Calculated properties

## α-cristobalite SiO2(101) with 4.9 single silanols per nm², reaction O-AlMe(OiPr)* → O-AlHMe* + Me2C=O (β-hydride elimination; following O-H* + AlMe2(OiPr) → O-AlMe(OiPr)* + CH4; the grafted Al is bonded to one O and one OH of the surface), 1.63 nm² cell
rev-vdW-DF2//r²SCAN+rVV10 results
remark: not checked against measurements; a higher saddle may lie on the way
activation barrier: 2.31 eV
reverse barrier height with respect to the products in their adsorbed state: 0.53 eV
overall activation energy, largest rise from any state to a later one, with desorption included: 2.54 eV

## hydroxylated monoclinic HfO2(-111), with 2.3 terminal OH and 2.3 bridging OH per nm², reaction O-Hf(NEtMe)3* → O-Hf(NEtMe)(NMeCHMe)* + HNEtMe (hydrogen transfer between ligands; following O-H* + Hf(NEtMe)4 → O-Hf(NEtMe)3* + HNEtMe; the grafted Hf is bonded to two O of the surface), 1.31 nm² cell
ωB97M-V//r²SCAN+rVV10 results
remark: not checked against measurements
activation energy relative to the initial point of the path: 1.77 eV
reverse barrier height with respect to the products in their adsorbed state: 0.61 eV
overall activation energy, largest rise from any state to a later one, with desorption included: 2.44 eV

## bare Si0.5Ge0.5(100), with buckled dimers (p(2×2)), reaction B2H6 → B2H5* + H*, 1.22 nm² cell
rev-vdW-DF2//r²SCAN+rVV10 results
remark: r2SCAN+rVV10 missed its lab check on barriers; a lower path may exist; one random arrangement of the alloy; other bonds change too
barrier height measured from the adsorbed state: 0.20 eV
apparent activation energy relative to the separated reactants: -0.15 eV

## clean Si(001)-(2×1) apart from the reaction site, reaction SiH2* → Si* + H2(g) (elimination from an adsorbed fragment; the group's H leaves with one of its own H atoms) bridging the two atoms of one dimer (Si and Si), 2.36 nm² slab cell
RPBE//r²SCAN+rVV10 results
remark: not checked against measurements; a higher saddle may lie on the way
activation barrier: 1.53 eV
reverse barrier height with respect to the products in their adsorbed state: 0.19 eV
overall activation energy, largest rise from any state to a later one, with desorption included: 1.59 eV

## β-Si3N4(0001) with 6.0 surface NH2 and 6.0 surface NH species per square nanometre, reaction N-AlMe2* + NH3 + NH3 → N-AlMe(NH2)* + CH4 + NH3 (co-reactant's ligand exchange; following N-H* + AlMe3 → N-AlMe2* + CH4; the grafted Al is bonded to one N and two NH2 of the surface), 1.50 nm² slab cell
ωB97M-V//r²SCAN+rVV10 results
remark: r2SCAN+rVV10 missed its lab check on barriers
ΔE‡ (from the adsorbed state): 1.90 eV
TS energy vs. separated reactants: 1.18 eV

## bare W(110), reaction ethanedithiol → C2H5S2* + H* (by S-H scission; ethanedithiol = 1,2-ethanedithiol), 1.13 nm² cell
rev-vdW-DF2//r²SCAN+rVV10 results
remark: r2SCAN+rVV10 missed its lab check on barriers
barrier height measured from the adsorbed state: 0.28 eV
apparent activation energy relative to the separated reactants: -2.45 eV

## amorphous Sc2O3, reaction Sc-O + H2O → Sc-OH + H-O of one molecule with one Sc-O bond, at one 2.31 Å bond picked as typical, with the attacked Sc bonded to 7 O, and the leaving O to 4 Sc at angles of 90°, 100° and 132° to the bond
r²SCAN+rVV10 results
remark: barely checked against measurements; a learned potential made the glass; other bonds change too; probably about 0.2 eV too low, to judge by coupled cluster on molecules; the search is unsure in glasses with a metal; includes the molecule's move from another atom, where it may react more easily; a higher saddle may lie on the way
activation energy E_a from the lowest-energy pre-reaction state at the bond: 0.82 eV

## Cl-covered Si0.75Ge0.25(001)-2×1, coherently strained to Si (−1.0% in-plane strain), reaction H2(g) + Cl* → H* + HCl(g) (exchange with a surface group; the two bonds swap partners) at a surface Si atom, 2.36 nm² slab cell
HSE06-D3(BJ)//r²SCAN+rVV10 results
remark: not checked against measurements; one random arrangement of the alloy
ΔE‡ (from the adsorbed state): 1.99 eV
TS energy vs. separated reactants: 1.94 eV
reverse barrier height with respect to the products in their adsorbed state: 1.41 eV

## amorphous InGaZnO4 with 6.9 OH/nm², reaction O-H* + TiCl4 → O-TiCl3* + HCl (first ligand exchange), 1.16 nm² slab cell
rev-vdW-DF2//r²SCAN+rVV10 results
remark: r2SCAN+rVV10 missed its lab check on barriers; a barrierless path may exist; one patch of a glass that a learned potential made; other bonds change too
activation energy relative to the initial point of the path: 1.06 eV
TS energy vs. separated reactants: -0.72 eV
reverse barrier height with respect to the products in their adsorbed state: 0.35 eV
overall activation energy, largest rise from any state to a later one, with desorption included: 1.06 eV

## amorphous SiN:H containing 20 at.% hydrogen (modeled as Si44N62H26), reaction Si-H + H2O → Si-OH + H2 of one molecule with one Si-H bond, for the bond with the lowest-lying transition state identified
r²SCAN on r²SCAN+rVV10 geometries results
remark: barely checked against measurements; the glass is a bond-switching model; probably about 0.2 eV too low, to judge by coupled cluster on molecules
activation energy E_a from the lowest-energy pre-reaction state at the bond: 0.48 eV

## uncovered GaN (10-10) crystal face, etch step COF2(g) → COF (on 1 Ga and 1 N) + F (on 1 Ga) (COF2 breaking its C-F bond), periodic slab with a lateral area of 0.99 nm²
rev-vdW-DF2//r²SCAN+rVV10 results
remark: not checked against measurements; a barrierless path may exist; the path starts from an adduct; the saddle covers only a later part of the step
barrier height ΔE‡ above the adsorbed pre-reaction complex: 0.36 eV
E_TS (relative to separated reactants): -1.58 eV

## hydroxylated m-ZrO2(-111) with 4.5 × 10¹⁴ bridging OH/cm², reaction O-H* + MoOF4 → O-MoF4(OH)*, lateral cell area: 1.33 nm²
optB88-vdW//r²SCAN+rVV10 results
remark: r2SCAN+rVV10 missed its lab check on barriers; includes a rearrangement of the surface; other bonds change too
barrier height measured from the adsorbed state: 1.55 eV